First-principles data

[r²SCAN+U] LiInCr4O8 [F-43m]: largest spin magnetic moment in an atom-centered sphere = 2.42 Bohr magnetons, min E(other magnetic orders) − min E(altermagnetic orders) = -1.9 meV per magnetic atom
[r2SCAN] CoGeNiTi [F-43m, #216]: largest spin magnetic moment in an atom-centered sphere = 1.32 Bohr magnetons
[r²SCAN+U] Ba3Np2O7 [I4/mmm]: largest spin magnetic moment in an atom-centered sphere = 2.59 Bohr magnetons
[r2SCAN] ZrFeIr [Imma]: largest spin magnetic moment in an atom-centered sphere = 2.79 Bohr magnetons, min E(other magnetic orders) − min E(altermagnetic orders) = -142 meV per magnetic atom
[r²SCAN+U] BiCa2MnO6 [P21/m, #11]: largest spin magnetic moment in an atom-centered sphere = 3.38 Bohr magnetons, min E(other magnetic orders) − min E(altermagnetic orders) = -16 meV per magnetic atom
[r2SCAN] Au3InMn [P21/m, #11]: largest spin magnetic moment in an atom-centered sphere = 4.24 Bohr magnetons
[r²SCAN+U] CuMgO7P2 [P-1, #2]: largest spin magnetic moment in an atom-centered sphere = 0.76 Bohr magnetons
[r2SCAN] P3SeU4 [Pmmm, #47]: largest spin magnetic moment in an atom-centered sphere = 2.33 Bohr magnetons
[r2SCAN] Ca3MoN8Ta3 [R-3m, #166]: largest spin magnetic moment in an atom-centered sphere = 0.93 Bohr magnetons
[r2SCAN] Ge3Mn2RhSc3 [Amm2, #38]: largest spin magnetic moment in an atom-centered sphere = 3.64 Bohr magnetons, min E(other magnetic orders) − min E(altermagnetic orders) = -29 meV per magnetic atom
[r²SCAN+U] Ba2Mn(OH)6 [P21/c]: largest spin magnetic moment in an atom-centered sphere = 4.22 Bohr magnetons, mean spin splitting ⟨ΔEs⟩ of the filled bands (topmost 1 eV) = 0.006 eV, average spin splitting in the lowest 1 eV of unoccupied states = 0.024 eV, min E(other magnetic orders) − min E(altermagnetic orders) = 0.3 meV per magnetic atom
[r2SCAN] Cu3La8O16 [P1, #1]: largest spin magnetic moment in an atom-centered sphere = 0.37 Bohr magnetons